r2SCAN+rVV10 predicts that MnSbO2At (P21/m, monoclinic) has a density of states effective mass of holes of 2.1 m0, a valence-band effective DOS at 300 K of 7.7e+19 cm⁻³ and a separation of the two highest valence bands in the VBM spin channel of 0.19 eV.
r2SCAN+rVV10 gives In2NiBiS6 (P21/m, monoclinic) a density of states effective mass of holes of 2.9 m0, a valence-band effective DOS at 300 K of 1.2e+20 cm⁻³ and a separation of the two highest valence bands in the VBM spin channel of 0.08 eV.
r²SCAN gives K2HgN2O6 (C2/m, monoclinic) a density of states effective mass of holes of 7.6 m0, a valence-band effective DOS at 300 K of 5.3e+20 cm⁻³ and an energy offset between the first and second valence bands of 0.27 eV.
r2SCAN+U+rVV10 gives SnMnOCl2 (Cmcm, orthorhombic) a density of states effective mass of holes of 5.3 m0, a valence-band effective DOS at 300 K of 3.1e+20 cm⁻³ and a separation of the two highest valence bands in the VBM spin channel of 0.00 eV.
r2SCAN+rVV10 gives MgCaBr4 (C2/m, monoclinic) a density of states effective mass of holes of 1.9 m0, a valence-band effective DOS at 300 K of 6.6e+19 cm⁻³ and an energy offset between the first and second valence bands of 0.16 eV.
HSE06 predicts that Mg7CuO8 (P4/mmm, tetragonal) has a density of states effective mass of holes of 1.2 m0 and a valence-band effective DOS at 300 K of 3.3e+19 cm⁻³.
r2SCAN+rVV10 gives PbO2Br2 (C2/m, monoclinic) a density of states effective mass of holes of 9.0 m0, a valence-band effective DOS at 300 K of 6.7e+20 cm⁻³ and a separation of the two highest valence bands in the VBM spin channel of 0.00 eV.
r2SCAN+U+rVV10 predicts that MoMgF6 (C2/m, monoclinic) has a density of states effective mass of holes of 15 m0, a valence-band effective DOS at 300 K of 1.5e+21 cm⁻³ and a separation of the two highest valence bands in the VBM spin channel of 0.24 eV.